Formula  Symmetry  Case  Functional  Remark  Result  expt.
Co8SiGe3  P-6m2  -  r²SCAN  doubtful: it includes the strain energy of another functional's geometry  formation energy -0.02 eV per atom  -
Ni₈PdPtFe₂  Pm  uniaxial strain ∥ [001]: -3%  SevenNet-l3i5 (machine-learned potential)  -  volume 11.6 Å³ per atom  -
SnGe₂Te₃  Cm  -  r²SCAN  -  computed band gap 0.47 eV  -
Hf2TaTiO8  Pmm2  -  r²SCAN  -  largest spin moment on one atom 0.536 μB  -
AlNi  R3̄m  -  GGA-PBEsol  doubtful: it includes the strain energy of another functional's geometry  formation energy -0.41 eV per atom  AlNi (B2, Pm-3m): formation enthalpy -120 kJ/mol
AlGa₆InN₈  Pm  biaxially strained by +1% in the (010) plane  GFN1-xTB (tight binding)  -  volume 13.5 Å³ per atom  -
Zn₆STe₅  Cm  biaxially strained by +2% in the (010) plane  GGA-PBE  -  volume 28.4 Å³ per atom  -
Al₂In₄As₅Sb  Cm  biaxially strained by +2% in the (100) plane  GGA-PBEsol  -  energy relative to the unstrained cell 7.063 meV/atom; mean in-plane stress, positive in tension 2.125 GPa  -
BiScO₂Te  I4mm  biaxially strained by -3% in the (110) plane  GGA-PBEsol  without LO-TO splitting  highest zone-center phonon frequency 523 cm⁻¹  -
SrSnBi2  I4/mmm  +1.6% uniaxial strain along [110]  PET-OMAD-S (machine-learned potential)  -  volume 30.2 Å³ per atom  -
HfSSe  -  sheet  GGA-PBE  -  lowest optical phonon at the zone centre (negative if imaginary) 104.3 cm⁻¹  -
ZrHfGeSiO₈  I4̄  biaxially strained by -0.8% in the (001) plane  PET-MAD-S 1.6+D3(BJ) (machine-learned potential)  -  volume 9.9 Å³ per atom  -
Hf2ZrNbO8  Pmm2  -  MACE-MPA-0 (machine-learned potential)  -  volume 11.3 Å³ per atom  -
inverse perovskite InTi₃C  -  -  GGA-PBEsol  -  bulk modulus 159 GPa  -
ordered Mg₀.₇₅Zn₀.₂₅O  P4/mmm  -  GGA-PBEsol  doubtful: it includes the strain energy of another functional's geometry  energy relative to the R-3m structure -2.76 meV/atom  -
Bi₂Cd₂O₇  C2/m  -  GGA-PBE  -  mean distance from the Bi site to its 4 nearest neighbours 2.049 Å  -
ordered In₁.₅Al₀.₅O₃  R3  -  GGA-PBEsol  -  lattice constant a 5.325 Å; lattice constant c 14.04 Å; density 6.755 g/cm³; mean distance to the nearest neighbour 1.994 Å  -
NiRu₂Co  P3m1  -  r²SCAN  -  net magnetic moment 0.62 μB per atom  -
ordered Mg₀.₂₅Cd₀.₇₅S  Amm2  -  r²SCAN  -  mean electron effective mass 0.19 electron masses  -
Sn2SeTe  Cm  -  rSCAN  -  volume 30.6 Å³ per atom  -
Al₃P₃As₈  P6̄  -  GGA-PBEsol  -  formation energy 0.14 eV per atom  -
Cr₃P  I4̄2m  -  PET-OMat-S (machine-learned potential)  without LO-TO splitting  highest zone-center phonon frequency 482 cm⁻¹  -
Ca2YInSe5  Cmc21  -  r²SCAN  doubtful: it includes the strain energy of another functional's geometry  formation energy -1.76 eV per atom  -
Zn₃PbSe₂Te₂  Cm  biaxially strained by -1.2% in the (010) plane  PBE+D3  -  energy relative to the unstrained cell 1.163 meV/atom; mean in-plane stress, positive in tension -0.555 GPa  -